r2SCAN+rVV10 predicts that an inhibitor layer of hexamethyldisilazane (bound by SiMe3(NHSiMe3) → SiC3H10N* + SiC3H9*) on clean (110) surface of molybdenum (1.54 nm² cell, 0.7 molecules per nm²) has a fraction of the surface covered by the molecules' van der Waals spheres of 0.42, a diameter of the widest opening of 6.3 Å and a mean height of the molecules' top atoms above the surface of 5.2 Å.